Task: estimate the LAK on r²SCAN geometries result for an O atom (of a hydroxyl; neighbours In at 2.13 Å (which has 4 O), In at 2.25 Å (6 O), In at 2.40 Å (6 O); H at 0.978 Å; 0.98 Å from the defect) at an O vacancy holding two H (charge +2; as one H on metal and a hydroxyl; the missing O was bonded to 2 In and 2 Zn; nearest metals In at 1.9 Å, In at 2.1 Å, Zn at 2.4 Å, Zn at 3.1 Å and Ga at 3.6 Å) in low-density amorphous InGaZnO4 (5.53 g/cm³) (remark: such values missed their lab check; a learned potential made the glass).
Answer: quadrupole coupling C_Q of ¹⁷O -6.11 MHz and field-gradient asymmetry η 0.35

Task: estimate the r²SCAN with semicore states result for an O atom (bonded to 2 In, 1 Ga and 1 Zn at 1.88 to 2.37 Å) in a-InGaZnO (In:Ga:Zn = 3:1:1) (defect-free, quenched sample 3) (remark: such values missed their lab check; a learned potential made the glass).
Answer: quadrupole coupling C_Q of ¹⁷O -1.98 MHz

Q: What does HSE06 on r²SCAN geometries give for an O atom (bonded to 1 In, 1 Ga and 1 Zn; 3.42 Å from the defect) at an O vacancy holding one H (charge -1; as H on metal; the missing O was bonded to 3 Ga; nearest metals Ga at 1.4 Å, In at 2.1 Å, Zn at 2.4 Å, Ga at 3.3 Å and Ga at 3.4 Å) in a-InGaZnO (In:Ga:Zn = 1:3:2) (remark: such values missed their lab check; a learned potential made the glass; metals trap two of the electrons, and in HSE06 such forms are almost never as stable as charge +1)?
A: The quadrupole coupling C_Q of ¹⁷O is 4.36 MHz.

Q: What does LAK on r²SCAN geometries give for an O atom (bonded to 3 In and 1 Ga at 1.94 to 2.29 Å) in a-InGaZnO (In:Ga:Zn = 2:2:1) (defect-free, quenched sample 3) (remark: such values missed their lab check; a learned potential made the glass; the sign means little, as η is near 1)?
A: The quadrupole coupling C_Q of ¹⁷O is 1.79 MHz.

Q: What does HSE06 on r²SCAN geometries give for an O atom (bonded to 2 In and 1 Zn; to 3 In and 1 Zn without the defect; 3.82 Å from the defect) at interstitial H (charge +1; as a hydroxyl; nearest metals Zn at 2.5 Å, In at 2.7 Å, In at 2.7 Å, In at 2.7 Å and Zn at 2.9 Å) in a-InGaZnO (In:Ga:Zn = 2:1:3) (remark: such values missed their lab check; a learned potential made the glass; includes a lasting rearrangement of the glass)?
A: The quadrupole coupling C_Q of ¹⁷O is -5.31 MHz.

Task: estimate the DFT (r2SCAN) result for an O atom (bonded to 1 In and 2 Ga; 2.53 Å from the defect) at interstitial H (charge -1; as H on metal; nearest metals In at 1.7 Å, Ga at 2.9 Å, In at 3.0 Å, In at 3.4 Å and In at 3.4 Å) in a-InGaZnO (In:Ga:Zn = 3:1:2) (remark: such values missed their lab check; a learned potential made the glass; usually not the lowest form at this charge).
Answer: quadrupole coupling C_Q of ¹⁷O 6.21 MHz and field-gradient asymmetry η 0.16

Q: What does LAK on r²SCAN geometries give for an O atom (bonded to 2 In, 1 Ga and 1 Zn; 3.87 Å from the defect) at interstitial H (charge -1; as H on metal; nearest metals Ga at 1.6 Å, Ga at 2.1 Å, Zn at 2.9 Å, Ga at 3.2 Å and Ga at 3.2 Å) in a-InGaZnO (In:Ga:Zn = 2:1:2) (remark: such values missed their lab check; a learned potential made the glass; usually not the lowest form at this charge; the sign means little, as η is near 1)?
A: The quadrupole coupling C_Q of ¹⁷O is 2.77 MHz.

Q: What does HSE06 on r²SCAN geometries give for an O atom (bonded to 2 Ga and 1 Zn; 2.92 Å from the defect) at an O vacancy (charge +2; the missing O was bonded to 2 In and 2 Zn; nearest metals Zn at 1.9 Å, In at 2.2 Å, In at 2.3 Å, Zn at 2.6 Å and Ga at 3.2 Å) in a-InGaZnO (In:Ga:Zn = 5:1:6) (remark: such values missed their lab check; a learned potential made the glass)?
A: The quadrupole coupling C_Q of ¹⁷O is 5.99 MHz.

Q: What does DFT (r2SCAN) give for an O atom (bonded to 1 In, 2 Ga and 1 Zn at 1.84 to 2.30 Å) in a-InGaZnO (In:Ga:Zn = 1:2:1) (defect-free, quenched sample 1) (remark: such values missed their lab check; a learned potential made the glass; the sign means little, as η is near 1)?
A: The quadrupole coupling C_Q of ¹⁷O is 3.70 MHz and the field-gradient asymmetry η is 0.93.

Task: estimate the HSE06 on r²SCAN geometries result for an O atom (bonded to 2 In and 2 Ga; 2.84 Å from the defect) at an O vacancy holding one H (charge +1; as H on metal; the missing O was bonded to 2 In and 2 Ga; nearest metals Ga at 1.8 Å, Ga at 2.0 Å, In at 2.3 Å, In at 2.4 Å and Ga at 3.4 Å) in a-InGaZnO (In:Ga:Zn = 4:1:1) (remark: such values missed their lab check; a learned potential made the glass).
Answer: quadrupole coupling C_Q of ¹⁷O -2.50 MHz

Task: estimate the DFT (r2SCAN) result for an O atom (bonded to 3 In and 1 Zn; 3.24 Å from the defect) at interstitial H (charge +1; as a hydroxyl; nearest metals Zn at 2.3 Å, In at 2.4 Å, Ga at 2.5 Å, Zn at 2.7 Å and In at 3.0 Å) in a-InGaZnO (In:Ga:Zn = 4:2:3) (remark: such values missed their lab check; a learned potential made the glass; includes a lasting rearrangement of the glass).
Answer: quadrupole coupling C_Q of ¹⁷O 2.64 MHz and field-gradient asymmetry η 0.25

Q: What does DFT (r2SCAN) give for an O atom (bonded to 3 In at 2.12 to 2.17 Å) in In2O3 in the amorphous phase (defect-free, quenched sample 3) (remark: such values missed their lab check; a learned potential made the glass)?
A: The quadrupole coupling C_Q of ¹⁷O is 4.07 MHz and the field-gradient asymmetry η is 0.43.

Task: estimate the HSE06 on r²SCAN geometries result for an O atom (bonded to 3 In and 1 Zn at 2.06 to 2.27 Å) in amorphous InZnO_x (In/Zn = 1/1) (defect-free, quenched sample 3) (remark: such values missed their lab check; a learned potential made the glass).
Answer: quadrupole coupling C_Q of ¹⁷O -2.04 MHz

Task: estimate the DFT (r2SCAN) result for an O atom (bonded to 2 In and 2 Ga; 2.49 Å from the defect) at an O vacancy holding one H (charge -1; as H on metal; the missing O was bonded to 2 Ga and 1 Zn; nearest metals Ga at 1.7 Å, Ga at 1.9 Å, Zn at 2.4 Å, Ga at 2.6 Å and Ga at 3.7 Å) in amorphous In-Ga-Zn oxide (In:Ga:Zn = 2:1:1) (remark: such values missed their lab check; a learned potential made the glass; the structure isn't a minimum in HSE06; metals trap two of the electrons, and in HSE06 such forms are almost never as stable as charge +1).
Answer: quadrupole coupling C_Q of ¹⁷O 1.89 MHz and field-gradient asymmetry η 0.78

Task: estimate the LAK on r²SCAN geometries result for an O atom (bonded to 3 Ga at 1.84 to 1.91 Å) in a-InGaZnO (In:Ga:Zn = 1:4:1) (defect-free, quenched sample 2) (remark: such values missed their lab check; a learned potential made the glass).
Answer: quadrupole coupling C_Q of ¹⁷O 5.27 MHz

Q: What does DFT (r2SCAN) give for an O atom (bonded to 1 In and 3 Zn at 1.92 to 2.19 Å) in a-InGaZnO (In:Ga:Zn = 1:1:4) (defect-free, quenched sample 4) (remark: such values missed their lab check; a learned potential made the glass)?
A: The quadrupole coupling C_Q of ¹⁷O is -2.31 MHz and the field-gradient asymmetry η is 0.45.

Q: What does LAK on r²SCAN geometries give for an O atom (bonded to 1 In and 2 Ga; 3.76 Å from the defect) at interstitial H (charge -1; as a hydroxyl; nearest metals Ga at 2.4 Å, In at 2.6 Å, In at 2.6 Å, Ga at 2.8 Å and In at 2.9 Å) in amorphous InGaO_x (In/Ga = 2/1) (remark: such values missed their lab check; a learned potential made the glass; metals trap two of the electrons, and in HSE06 such forms are almost never as stable as charge +1)?
A: The quadrupole coupling C_Q of ¹⁷O is 5.09 MHz.

Q: What does LAK on r²SCAN geometries give for an O atom (bonded to 2 In and 1 Ga; 2.98 Å from the defect) at an O vacancy (charge 0; the missing O was bonded to 2 In and 1 Ga; nearest metals Ga at 1.6 Å, In at 2.0 Å, In at 2.2 Å, Ga at 3.0 Å and In at 3.5 Å) in amorphous InGaO_x (In/Ga = 3/1) (remark: such values missed their lab check; a learned potential made the glass)?
A: The quadrupole coupling C_Q of ¹⁷O is 5.65 MHz.